CuAl2S4 (Fd-3m, No. 227) / r²SCAN (remark: the magnetic order is undecided) / total magnetic moment per atom: 0.00 μB per atom
Cu2ZnSiTeS3 (P1, No. 1) / r2SCAN+rVV10 / theoretical density: 4.70 g/cm^3 / formation energy with respect to competing phases: 46 meV atom⁻¹ / cohesive energy: 3.82 eV per atom
Sc4SiN3 (P2_1/m, No. 11), nonmagnetic calculation / HSE06 / formation energy: -1.69 eV per atom
BaPd2In (Pmmn, No. 59) / LDA / modulus of elasticity in shear: 20 GPa / Young's modulus (Y): 53 GPa
CuInTeS (Cc, No. 9) / HSE06 / calculated min. direct gap: 1.11 eV / theoretical density: 5.46 g/cm^3 / formation energy with respect to competing phases: 27 meV atom⁻¹
LaTi2Pd2 (C2/m) / r²SCAN / maximum local magnetic moment: 0.80 Bohr magnetons / μ_0M: 0.00 T / magnitude of the spin polarisation P at the Fermi energy: 0.00 % / lowest energy among non-FM spin configurations, referenced to FM: -9 meV per magnetic atom
Ti4GeN3 (P6_3/mmc, No. 194), j: 0.0, double counting: following, bands: pbesol, kelvin: 600 / PBEsol+DMFT at 600 K with J = 0 eV / magnetic-ion PDOS normalized to the total DOS at the poorer DMFT gap edge (0 when the gap is absent or determined by a wide band): 0.00 %
(010) Ti2TaSn surface (Cmcm, No. 63) / r²SCAN / WF: 4.60 eV
(101) MnNiSi surface (Pnma, No. 62) / r²SCAN / surface energy γ: 1.91 J m-2
ErAgSn (P-62m, No. 189) / r²SCAN / formation energy: -0.62 eV per atom
Mn2Pd3 (Cmcm) / r²SCAN / total magnetic moment per atom: 0.00 μB per atom
InRuO4 (P2/c, No. 13) / r²SCAN / formation energy: -1.37 eV per atom